Computed values

Within r²SCAN, MgScNb2N4 (P2/m, No. 10) is found to have an absorption of a small sphere in water (400 to 700 nm) of 29 μm²/μm³ and an absorption of a small sphere in water (700 to 1350 nm) of 6.0 μm²/μm³.

Within r²SCAN, MgZrPtAg (F-43m) is found to have an absorption of a small sphere in water (400 to 700 nm) of 19 μm²/μm³ and an absorption of a small sphere in water (700 to 1350 nm) of 7.8 μm²/μm³.

Sc2RhPd (P4/mmm, No. 123) was studied in r²SCAN, where its absorption of a small sphere in water (400 to 700 nm) equals 26 μm²/μm³ and its absorption of a small sphere in water (700 to 1350 nm) equals 7.1 μm²/μm³.

Within r²SCAN, YZr5 (Cm) is found to have an absorption of a small sphere in water (400 to 700 nm) of 12 μm²/μm³ and an absorption of a small sphere in water (700 to 1350 nm) of 4.2 μm²/μm³.

Within r²SCAN, Cu7Ag (P4/mmm, No. 123) is found to have an absorption of a small sphere in water (400 to 700 nm) of 27 μm²/μm³ and an absorption of a small sphere in water (700 to 1350 nm) of 1.1 μm²/μm³.

tiemannite (HgSe) was studied in r2SCAN+rVV10, where its absorption of a small sphere in water (400 to 700 nm) equals 13 μm²/μm³ and its absorption of a small sphere in water (700 to 1350 nm) equals 3.3 μm²/μm³.

Within r²SCAN, Ti6C2ON3 (C2/m) is found to have an absorption of a small sphere in water (400 to 700 nm) of 28 μm²/μm³ and an absorption of a small sphere in water (700 to 1350 nm) of 4.7 μm²/μm³.

Within r²SCAN, BaMg4Si2 (Cmmm, No. 65) is found to have an absorption of a small sphere in water (400 to 700 nm) of 12 μm²/μm³ and an absorption of a small sphere in water (700 to 1350 nm) of 4.4 μm²/μm³.

Within r2SCAN+rVV10, Sb3AsTe3 (R-3m) is found to have an absorption of a small sphere in water (400 to 700 nm) of 7.1 μm²/μm³ and an absorption of a small sphere in water (700 to 1350 nm) of 1.8 μm²/μm³.

Within r²SCAN, Zr4SnS8 (R-3m, No. 166) is found to have an absorption of a small sphere in water (400 to 700 nm) of 7.7 μm²/μm³ and an absorption of a small sphere in water (700 to 1350 nm) of 10 μm²/μm³.

Within r²SCAN, NaPuBe2H8 (P-3, No. 147) is found to have an absorption of a small sphere in water (400 to 700 nm) of 2.3 μm²/μm³ and an absorption of a small sphere in water (700 to 1350 nm) of 3.4 μm²/μm³.

Within r²SCAN, ScTiCu4GaAl (P4/mmm) is found to have an absorption of a small sphere in water (400 to 700 nm) of 14 μm²/μm³ and an absorption of a small sphere in water (700 to 1350 nm) of 6.6 μm²/μm³.

Within r²SCAN, SrPd3Si (Imma) is found to have an absorption of a small sphere in water (400 to 700 nm) of 18 μm²/μm³ and an absorption of a small sphere in water (700 to 1350 nm) of 7.9 μm²/μm³.

La2TiPd9 (P4/mmm, No. 123) was studied in r²SCAN, where its absorption of a small sphere in water (400 to 700 nm) equals 9.6 μm²/μm³ and its absorption of a small sphere in water (700 to 1350 nm) equals 3.2 μm²/μm³.

Within r²SCAN, ScMoAl2 (Immm, No. 71) is found to have an absorption of a small sphere in water (400 to 700 nm) of 11 μm²/μm³ and an absorption of a small sphere in water (700 to 1350 nm) of 3.0 μm²/μm³.

Within r²SCAN, ZrIr2 (I41/amd, No. 141) is found to have an absorption of a small sphere in water (400 to 700 nm) of 9.0 μm²/μm³ and an absorption of a small sphere in water (700 to 1350 nm) of 5.0 μm²/μm³.

Within r²SCAN, ordered Hf3In0.8Al0.2 (P4/mmm, No. 123) is found to have an absorption of a small sphere in water (400 to 700 nm) of 15 μm²/μm³ and an absorption of a small sphere in water (700 to 1350 nm) of 4.0 μm²/μm³.

Tl2GaF8 (C2/m) was studied in r²SCAN, where its absorption of a small sphere in water (400 to 700 nm) equals 0.58 μm²/μm³ and its absorption of a small sphere in water (700 to 1350 nm) equals 28 μm²/μm³.

ordered W0.5Mo0.5Mn2 (F-43m, No. 216) was studied in r²SCAN, where its absorption of a small sphere in water (400 to 700 nm) equals 9.2 μm²/μm³ and its absorption of a small sphere in water (700 to 1350 nm) equals 3.1 μm²/μm³.

Li2IrIn (F-43m) was studied in r²SCAN, where its absorption of a small sphere in water (400 to 700 nm) equals 24 μm²/μm³ and its absorption of a small sphere in water (700 to 1350 nm) equals 4.2 μm²/μm³.

CaAuGaAl (Cmc21, No. 36) was studied in r²SCAN, where its absorption of a small sphere in water (400 to 700 nm) equals 13 μm²/μm³ and its absorption of a small sphere in water (700 to 1350 nm) equals 6.3 μm²/μm³.

Within r2SCAN+rVV10, AuAlSe2 (P21/m, No. 11) is found to have an absorption of a small sphere in water (400 to 700 nm) of 8.2 μm²/μm³ and an absorption of a small sphere in water (700 to 1350 nm) of 10 μm²/μm³.

MgPdAu (P63/mmc, No. 194) was studied in r²SCAN, where its absorption of a small sphere in water (400 to 700 nm) equals 25 μm²/μm³ and its absorption of a small sphere in water (700 to 1350 nm) equals 4.0 μm²/μm³.

Within r²SCAN, CaNi2Sb2 (C2/m, No. 12) is found to have an absorption of a small sphere in water (400 to 700 nm) of 20 μm²/μm³ and an absorption of a small sphere in water (700 to 1350 nm) of 7.4 μm²/μm³.